RPBE ΔSCF on r2SCAN+rVV10 geometries gives a surface Ru atom (bonded to 9 Ru, and to N of the adsorbate; 0.1 Å above the adsorbate-free surface's top heavy atom; one of 2 alike) beside intact adsorbed N2O on bare Ru(0001) (coverage 0.99 per nm²) (remark: at best metastable, as a reacted form is lower) a Ru 3d5/2 core-electron binding energy (CEBE) from EF on a scale anchored to one measured line of 279.82 eV and a XPS chemical shift of Ru 3d5/2 from the substrate component of -0.17 eV.